{"compound": "K2LiIrCl6", "space_group": "I4/m", "method": "r2SCAN", "formation energy [eV/atom]": -1.60}
{"compound": "tetragonal intermetallic HfNiAl5", "space_group": "P4/mmm, no. 123", "method": "r²SCAN-L", "formation energy [eV/atom]": -0.45}
{"compound": "trigonal HfNbPtS6 (hafnium niobium platinum sulfide)", "space_group": "P3m1, no. 156", "method": "OFR2", "remark": "doubtful: it includes the strain energy of another functional's geometry", "formation energy [eV/atom]": -1.11}
{"compound": "rhombohedral Bi3GaSe6 (bismuth gallium selenide)", "space_group": "R3m, no. 160", "method": "PET-OMAD-S+D3(BJ) (machine-learned potential)", "formation energy [eV/atom]": -0.38}